Computed values

Crystal & Space group & System & Theory & Remark & Result \\
\hline
Al(CH3)Cp adsorbed on Al-terminated γ-TiAl(110) & - & - & optB88-vdW//rev-vdW-DF2 & the same calculation in rev-vdW-DF2 missed its lab check & formation energy E_f with respect to solid aluminum and gaseous CH4 and H2 5.14 eV \\
diamond cubic Si & Fd-3m & Ge on Si's site next to N on Si's site, charge 0, spin 1/2, about C3v symmetry, nucleus: Ge with 3 Si at 2.37 Å, part of the defect and with the most spin & HSE06 & sensitive to the k-mesh; the isotropic part lacks core polarization & ⁷³Ge A-tensor principal component with the smallest absolute value -79.6 MHz; principal HFCC A(⁷³Ge), intermediate in magnitude -79.6 MHz; largest-magnitude principal value of the ⁷³Ge hyperfine tensor -155 MHz \\
TiSi2 & No. 63 & O(i), under 1 bar each of H2O and H2, if no compound forms & PBEsol on rescaled r2SCAN geometries & not checked against measurements & log10 of the oxygen solubility (atoms per host atom) at 100 °C -26.5; log10 of the oxygen solubility (atoms per host atom) at 400 °C -15.8; log10 of the oxygen solubility (atoms per host atom) at 800 °C -10.6 \\
Al(CH2CHCH2)(CH3)(ads) → Al(CH2CHCH2)(ads) + CH3(ads) on mixed-terminated (Al/Ni) NiAl(110) & - & - & harmonic transition-state theory on r2SCAN+rVV10//rev-vdW-DF2 & the same calculation in rev-vdW-DF2 missed its lab check on barriers & log10 of the forward rate constant in s⁻¹ at 200 °C 5.9; log10 of the forward rate constant in s⁻¹ at 300 °C 7.1; log10 of the forward rate constant in s⁻¹ at 400 °C 7.9; lg(k_rev/s⁻¹) at 300 °C, site-normalised, unit coverages 10.5 \\
gas-phase reaction TiCl2(OiPr)2 → TiCl2(OiPr) + OiPr & - & - & PBE0-D3(BJ) & not checked against measurements & bond dissociation enthalpy at 298 K 386.4 kJ/mol; entropy change of the reaction at 298 K and 1 bar 200 J/(mol K) \\
Hf replacing Ga, plus added H, near the interface of an amorphous Al2O3 layer on amorphous InGaZnO4 & - & 3.8 Å into the amorphous InGaZnO4 from interface 1 & HSE06 & one site in one model; includes a wider rearrangement of the stack; not checked against measurements & energy released on binding a free H atom, with the Fermi level at the valence-band maximum of amorphous InGaZnO4 5.59 eV; E_bind of H (isolated-atom reference, positive = stable against loss of the atom), E_F at mid-gap of amorphous InGaZnO4 4.28 eV; binding energy of H relative to a free H atom (positive if bound), Fermi level at the CBM of amorphous InGaZnO4 2.96 eV \\
hydroxylated wurtzite ZnO(0001) (5.6 bridging OH/nm²) & - & surface Zn atom (bonded to 4 O, and to O of the adsorbate; 1.1 Å below the adsorbate-free surface's top heavy atom) beside the adsorbed product of the step OH* + CF3COOH → O2CCF3* + H2O, coverage 0.92 per nm² & PBEsol ΔSCF on r2SCAN+rVV10 geometries & its lab check passed, but had no case like this; the slab has an unscreened polarization field; the slab's own field lowers the top's lines by roughly 0.2 eV against the substrate's; the product may have lower forms & XPS chemical shift of Zn 2p3/2 from the substrate component 0.37 eV \\
beta-Si3N4 & P63/m & As on N's site, on the N site with 3 Si neighbours at a mean 1.73 Å, net spin 0 μB at charge +2 and 1 μB at charge +1 & HISS & one charge is never the lowest (negative U); such values missed their lab check & energy released on relaxing charge state +2 from the equilibrium geometry of charge state +1 to its own 1.41 eV; electron–phonon coupling strength (Huang–Rhys factor) in charge state +2, from the geometry of charge state +1 31; energy of the effective phonon mode at charge +2, 1D configuration coordinate for the +2/+1 transition 41 meV; energy released on relaxing charge state +1 from the equilibrium geometry of charge state +2 to its own 2.05 eV; electron–phonon coupling strength (Huang–Rhys factor) in charge state +1, from the geometry of charge state +2 77; energy of the effective phonon mode at charge +1, 1D configuration coordinate for the +2/+1 transition 24 meV \\
1e⁻/1H⁺ reduction of [WO2(OH)(H2O)3]⁺(aq) to [WO(OH)2(H2O)3]⁺(aq) & - & - & PBE0-D3(BJ)/SMD//B3LYP-D4 with 12 explicit outer waters & the method's mean absolute error on like measurements is 0.19 V & E°_red (vs. SHE) -0.43 V \\
the gas-phase ion-pair formation e⁻ + SiOClBr → SiOCl⁺ + Br⁻ + e⁻ & - & - & ωB97M-V//ωB97X-D3(BJ) & not checked against measurements & 0 K thermochemical threshold energy 9.59 eV \\
the second intermediate in the aqueous cleavage of the Si-O bond of Si(OPO(OH)2)(OSiH3)2-OSiH3 (a cluster model of SiO2) by water (helped by H3PO4) & - & 3 further explicit waters, etchant at 1 mol/L, associative path; at this point: adduct & B3LYP-D4/C-PCM & - & Si–O distance to the leaving group 1.645 Å \\
wurtzite BeO & No. 186 & Ru(Be) & DD-RSH-CAM & a further charge may be stable & lowest stable charge state q -4 e \\